| Crystal | Space group | Functional | Density [g/cm³] | Mean distance to the nearest neighbour [Å] | Lattice constant a [Å] | Lattice constant c [Å] | Mean distance from Hf to its 3 nearest neighbours [Å] |
|---|---|---|---|---|---|---|---|
| hexagonal HfWN2 | P-6, hexagonal | GGA-PBEsol | 14.36 | 2.106 | 5.183 | 5.821 | 2.123 |